{"formula": "Sr-Sn co-doped wurtzite AlN with 4.17% Sr and 4.17% Sn on the cation sites", "case": "stress-free, one quasi-random Al44Sr2Sn2N48 cell, uniform polarization reversal through the layered hexagonal structure", "xc": "HSE06 on r²SCAN+rVV10 geometries", "remark": "not checked against measurements", "ΔEsw (switching barrier) [meV per formula unit]": 267.2}
{"formula": "monoclinic (P21/c) Hf0.5Zr0.5O2 with Mg on 3.12% of the cation sites and compensating vacancies on 1.56% of the O sites", "case": "clamped to the polar phase's (001) plane at 0% biaxial strain, in its own lowest orientation, one quasi-random Zr16Hf15MgO63 cell", "xc": "r²SCAN+rVV10", "remark": "not checked against measurements", "energy relative to the polar orthorhombic Pca2_1 film [meV per formula unit]": -32.4}
{"formula": "amorphous Al2O3 with 7.2 F per nm²", "case": "surface F atom (bonded to 2 Al; 1.5 Å below the adsorbate-free surface's top heavy atom) beside reacted NF3 (split into NO (with O from the slab, with no bond to the surface) and 3 × F (on Al)), coverage 0.90 per nm²", "xc": "r²SCAN ΔSCF on r²SCAN+rVV10 geometries", "remark": "its lab check passed, but had no case like this; one small patch, and a learned potential made the glass; the surface is metastable, as it has a lower form; other products may be lower", "binding energy Eb of the fluorine 1s level with respect to the vacuum level of the surface without adsorbates (calibrated to one measured line) [eV]": 692.22}
{"formula": "intermediate in the aqueous cleavage of the Ga-As bond of Ga(OH)2(H2O)-AsH2 (a cluster model of GaAs) by acid hydrolysis with H3O⁺", "case": "6 further explicit waters, etchant at 1 mol/L, hydrolysis; at this point: with the bond whole and no new group other than water on the metal", "xc": "ωB97M-V/SMD//B3LYP-D4", "Wiberg bond order (WBO) of the gallium–arsenic bond to the leaving group": 0.48, "charge of the central Ga in Knizia's intrinsic atomic orbital scheme [e]": 1.23, "charge of the departing As atom in the intrinsic atomic orbital basis [e]": 0.31}
{"formula": "reaction MoCp(CO)2(NO)* → Mo(cyclo[CCHCHCHCH])(CO)2(NO)* + H* on Mo(110) precovered with 4.6 H per nm²", "case": "1.75 nm² cell", "xc": "optB88-vdW//rev-vdW-DF2", "remark": "the same calculation in rev-vdW-DF2 missed its lab check on clean surfaces' barriers; the barrier may be too high, as the path starts above the reactants' lowest state", "activation energy from the adsorbed reactant [eV]": 1.53, "energy of the activated complex relative to the reactant in the gas phase [eV]": -4.36, "TS energy shift, covered minus clean surface, gas-referenced [eV]": -0.44}
{"formula": "gaseous WOBr", "case": "10 Pa in 100 Pa of N2", "xc": "unimolecular rate theory on ωB97M-V//PBE0-D3(BJ)", "remark": "this method missed its lab check on main-group rates; spin-orbit coupling is treated only roughly; a ground state's spin is unsure", "log k upper limit (base 10, k in s⁻¹) for total one-step unimolecular decomposition at 100 °C": -40.5, "log k upper limit (base 10, k in s⁻¹) for total one-step unimolecular decomposition at 200 °C": -30.0, "log k upper limit (base 10, k in s⁻¹) for total one-step unimolecular decomposition at 300 °C": -23.1, "log k upper limit (base 10, k in s⁻¹) for total one-step unimolecular decomposition at 400 °C": -18.4}
{"formula": "Mn at the Σ7 (321)[-111] symmetric tilt grain boundary in fcc Cu", "case": "one solute atom per 0.96 nm²", "xc": "DFT-PBEsol", "remark": "only its sign in r2SCAN was checked against measurements", "Rice-Wang strengthening energy per solute atom (positive = strengthening, negative = embrittling), solute left at its as-cleaved site [eV]": 0.29}
{"formula": "Li₂AgPb", "sg": "F4̄3m", "case": "r2SCAN structure", "xc": "LAK", "ballistic-limit conductance per cross-sectional area, current crossing the (001) plane [×10¹⁵ S/m²]": 0.584, "ballistic-limit conductance per cross-sectional area, current crossing the (110) plane [×10¹⁵ S/m²]": 0.580, "ballistic-limit conductance per cross-sectional area, current crossing the (111) plane [×10¹⁵ S/m²]": 0.588}
{"formula": "diamond-cubic Ge", "case": "substitutional copper (Cu_Ge), charge -3, no free-carrier scattering, 1e20 defects/cm³", "xc": "r²SCAN + T-matrix and Boltzmann transport", "remark": "this method missed its lab check on dopants that give free carriers; sensitive to a small gap between the defect's levels", "mean defect-induced phonon scattering rate at 0.5 THz [ns⁻¹]": 0.059, "mean defect-induced phonon scattering rate at 1 THz [ns⁻¹]": 1.1, "mean defect-induced phonon scattering rate at 1.5 THz [ns⁻¹]": 8.4, "mean defect-induced phonon scattering rate at 2 THz [ns⁻¹]": 65, "mean defect-induced phonon scattering rate at 3 THz [ns⁻¹]": 48, "mean defect-induced phonon scattering rate at 4 THz [ns⁻¹]": 9.4}
{"formula": "isolated neutral Ca–I atom pair", "case": "lowest electronic state found, head-on collision, by centre-of-mass energy", "xc": "scalar-relativistic LDA", "remark": "not checked against measurements", "internuclear separation at closest approach for E = 1 eV [Å]": 2.033, "internuclear separation at closest approach for E = 3 eV [Å]": 1.945, "internuclear separation at closest approach for E = 10 eV [Å]": 1.753, "internuclear separation at closest approach for E = 30 eV [Å]": 1.487, "internuclear separation at closest approach for E = 100 eV [Å]": 1.159, "internuclear separation at closest approach for E = 300 eV [Å]": 0.868}
{"formula": "surface dissociation step CH₂CHCHCCCH₂* + * → CH₂CCCHCHCH* + H* on Al/Ir-terminated IrAl(110)", "xc": "RPBE//rev-vdW-DF2", "remark": "not checked against measurements", "ΔE of reaction with adsorbates at infinite separation [eV]": -0.05}
{"formula": "the reaction chd* → cyclo[CH2CHCHCHCHCH]* + H* on Si-terminated C49-TiSi2(021) (axes a < c < b)", "case": "chd: 1,3-cyclohexadiene", "xc": "harmonic transition-state theory on r²SCAN+rVV10//rev-vdW-DF2", "remark": "the same calculation in rev-vdW-DF2 missed its lab check on barriers", "log10 of the forward rate constant in s⁻¹ at 200 °C": 3.3, "log10 of the forward rate constant in s⁻¹ at 300 °C": 5.1, "log10 of the forward rate constant in s⁻¹ at 400 °C": 6.3, "log10 γ at 300 °C, γ = reaction probability per gas-surface collision": -0.1}
{"formula": "β-Si₃N₄", "case": "aluminum–oxygen complex (Al_Si–Oᵢ), charge 0, spin 1/2, about C1 symmetry, nucleus: Al with 4 N at 1.80 to 1.99 Å and 1 O at 1.99 Å, part of the defect, 1.99 Å from the atom with the most spin", "xc": "DD-PBE0 on HSE06 geometries", "remark": "the isotropic part lacks core polarization", "²⁷Al isotropic hyperfine coupling constant [MHz]": -20.1, "²⁷Al anisotropic hyperfine constant b (A∥ = a + 2b) [MHz]": 0.59}
{"formula": "amorphous InGaZnO₄", "case": "mean spectrum of 8 random O atoms, defect-free, quenched sample 8, 1 eV broadening, energy scale calibrated to ZnO's measured peak", "xc": "LAK with a full core hole on r²SCAN geometries", "remark": "not checked against measurements; a learned potential made the glass", "peak photoabsorption cross section in the single-peaked O K-edge spectrum [Mb]": 0.91}
{"formula": "HfO₂ in the polar orthorhombic Pca2_1 structure with Al replacing 6.25% and Sc replacing 6.25% of the cations, charge-balanced by vacancies on 3.12% of the O sites", "case": "stress-free, one quasi-random Hf28Al2Sc2O62 cell, uniform polarization reversal with the polar and spacer layers swapping roles", "xc": "DFT (LDA)", "remark": "not checked against measurements", "ΔEsw (switching barrier) [meV per formula unit]": 48.7, "energy difference between the reversed and initial states at fixed dopant positions [meV per formula unit]": 33.5, "half of the polarisation reversal 2P_s along the c-axis [μC/cm²]": 44.9}
{"formula": "gas-phase electron-impact dissociative ionization SiH(OH) + e⁻ → H⁺ + Si(OH) + 2e⁻", "xc": "CCSD(T)//ωB97X-D3(BJ)", "remark": "not checked against measurements", "thermochemical threshold at 0 K [eV]": 16.75}